Simulation summary

| formula | case | theory | remark | nuclear quadrupole coupling constant C_Q of ⁷¹Ga [MHz] |
|---|---|---|---|---|
| non-crystalline In–Ga–Zn oxide with [In]:[Ga]:[Zn] = 1:3:2 | Ga atom (bonded to 4 O; 3.55 Å from the defect) (the higher in coupling of 2 such) at interstitial H (charge +1; as a hydroxyl; nearest metals Zn at 2.4 Å, In at 2.5 Å, Zn at 2.6 Å, Ga at 2.8 Å and Zn at 3.5 Å) | HSE06 on r2SCAN geometries | such values missed their lab check; a learned potential made the glass | 11.6 |